Calculated properties

GaN/a-Mg0.8Ti0.2O0.87N0.22 interface | dielectric-dependent PBE0 (remark: a learned potential made the glass) | calculated insulator gap 4.945 eV